Calculated properties

Task: estimate the PET-MAD-S 1.6 (machine-learned potential) result for AsBiCa4Mg2Sb2 (#6).
Answer: average volume per atom 29 Å^3/atom

Task: estimate the hybrid DFT (HSE06) result for In3AlAs4 (P3m1) (-0.75% biaxial strain in the (0001) plane).
Answer: strain along the (0001) plane normal 0.381 %

Q: What does mBEEF give for L10 IrMn?
A: The DOS within ~0.4 eV of E_F is 1.068 states/eV per atom and the maximum atom-resolved spin moment is 3.193 μ_B.

Task: estimate the rSCAN result for ordered AlP0.5As0.25Sb0.25 (#38).
Answer: effective mass of electrons 0.28 m0